Simulation summary

- BaSiF6 (Fm-3m): PET-MAD-S 1.6 (machine-learned potential) shear modulus (VRH average) 11.68 GPa, VRH-averaged elastic modulus E 32.63 GPa, c11 118.4 GPa, c12 20.01 GPa, c44 1.65 GPa, Hill-averaged Poisson ratio 0.397
- Hf2ZnNi3Al2 (P3m1): MACE-MPA-0 (machine-learned potential) shear modulus (VRH average) 76.71 GPa, VRH-averaged elastic modulus E 195.9 GPa, c11 249.7 GPa, c12 99.42 GPa, c13 85.34 GPa, c33 276.3 GPa
- europium diselenide (I4/mmm): MACE-MPA-0 (machine-learned potential) shear modulus (VRH average) 26.67 GPa, VRH-averaged elastic modulus E 67.90 GPa, ΔE (vs. P4/nmm phase) 9.14 meV/atom, Hill-averaged Poisson ratio 0.273, vL (polycrystal) 3.563 km s⁻¹, transverse wave speed cT in a polycrystalline solid 1.990 km s⁻¹
- Co2PdNi3 (P2/m): EAM (force field) shear modulus (VRH average) 61.81 GPa, VRH-averaged elastic modulus E 165.2 GPa, Hill-averaged Poisson ratio 0.337, vL (polycrystal) 5.161 km s⁻¹, transverse wave speed cT in a polycrystalline solid 2.561 km s⁻¹, elastic Debye temperature θD 376.3 K
- Rb3TcH6 (Fm-3m): AM05 shear modulus (VRH average) 13.29 GPa, VRH-averaged elastic modulus E 33.14 GPa, c11 45.70 GPa, c12 9.90 GPa, c44 10.87 GPa, Hill-averaged Poisson ratio 0.247
- FePd3Ni4 (I4/mmm): EAM (force field) shear modulus (VRH average) 48.20 GPa, VRH-averaged elastic modulus E 130.6 GPa, c11 184.8 GPa, c12 127.8 GPa, c13 135.3 GPa, c33 177.4 GPa
- GaAl2Sb3 (P3m1): GGA-PBEsol shear modulus (VRH average) 29.67 GPa, VRH-averaged elastic modulus E 75.10 GPa, c11 98.20 GPa, c12 33.99 GPa, c13 28.02 GPa
- BeMnO2 (I-42d), lattice parameters set to BeCdO2 values: PET-OMat-S (machine-learned potential) shear modulus (VRH average) 53.03 GPa, VRH-averaged elastic modulus E 134.7 GPa, c11 188.5 GPa, c12 63.15 GPa, c13 80.32 GPa, c33 97.67 GPa
- ordered Mg0.5Zn0.5In (R-3m): PET-MAD-S 1.6 (machine-learned potential) shear modulus (VRH average) 14.76 GPa, VRH-averaged elastic modulus E 40.02 GPa, c11 58.01 GPa, c12 34.84 GPa, c13 39.20 GPa, c33 83.48 GPa
- TiW2TaC4 (C2/m): MACE-MPA-0 (machine-learned potential) shear modulus (VRH average) 153.9 GPa, VRH-averaged elastic modulus E 394.7 GPa, Hill-averaged Poisson ratio 0.283, vL (polycrystal) 6.324 km s⁻¹, transverse wave speed cT in a polycrystalline solid 3.481 km s⁻¹, elastic Debye temperature θD 526.9 K
- Ta2Pd4Cu3 (C2/m): PET-OMat-S (machine-learned potential) shear modulus (VRH average) 67.52 GPa, VRH-averaged elastic modulus E 180.5 GPa, Hill-averaged Poisson ratio 0.337, vL (polycrystal) 4.704 km s⁻¹, transverse wave speed cT in a polycrystalline solid 2.335 km s⁻¹, elastic Debye temperature θD 319.4 K
- MgAu2Ga (Fm-3m): PET-OMat-S (machine-learned potential) shear modulus (VRH average) 9.38 GPa, VRH-averaged elastic modulus E 27.08 GPa, c11 83.46 GPa, c12 79.05 GPa, c44 21.80 GPa, Hill-averaged Poisson ratio 0.444
- Sr2SnPtO6 (Fm-3m): GGA-PBEsol shear modulus (VRH average) 84.09 GPa, VRH-averaged elastic modulus E 215.3 GPa, c11 335.2 GPa, c12 77.29 GPa, c44 62.74 GPa, Hill-averaged Poisson ratio 0.280
- HfTiMo2O10 (P-1): GGA-PBEsol shear modulus (VRH average) 24.45 GPa, VRH-averaged elastic modulus E 59.77 GPa, Hill-averaged Poisson ratio 0.223, vL (polycrystal) 3.976 km s⁻¹, transverse wave speed cT in a polycrystalline solid 2.375 km s⁻¹
- SbBi3 (Im-3m): MACE-MPA-0 (machine-learned potential) shear modulus (VRH average) 16.67 GPa, VRH-averaged elastic modulus E 44.32 GPa, Hill-averaged Poisson ratio 0.329
- BaHfTa2O8 (P-3m1): CHGNet 0.3.0 (machine-learned potential) shear modulus (VRH average) 9.20 GPa, VRH-averaged elastic modulus E 25.94 GPa, c11 76.97 GPa, c12 58.28 GPa, c13 26.84 GPa, c33 66.07 GPa